First-principles data

C2 Mo1 Si1 in R3m, rhombohedral by PBEsol (remark: without LO-TO splitting) -> highest phonon wavenumber at q = 0 (without LO–TO splitting) 779 cm-1
Cu1 Ir1 in P4/mmm, tetragonal by PBE -> θD from elastic constants 300.1 K
AlB2-type NbB2 in P6/mmm, +1% biaxial strain in the (11-20) plane by r2SCAN (remark: without LO-TO splitting) -> highest phonon wavenumber at q = 0 (without LO–TO splitting) 799 cm-1
δ′-LiAl₃ by PET-OMat-S (machine-learned potential) -> longitudinal sound speed in the polycrystalline material 6.635 km s⁻¹, polycrystalline transverse sound velocity 3.737 km s⁻¹, θD from elastic constants 488.6 K
Mo2AlN in P63/mmc by r2SCAN -> average volume per atom 13 A^3/atom
Al1 B1 N2 in Cm, monoclinic by LDA -> electron band mass 0.71 mₑ
YLuV2O8 in I-4m2 by PET-OMAD-S (machine-learned potential) -> average volume per atom 13 A^3/atom
zinc-blende AlAs, under 2 GPa by GW (G₀W₀@PBE) -> calculated E_gap 2.0 eV [experimental value: AlAs (F-43m) at ambient pressure: band gap = 2.2 eV (0 K)]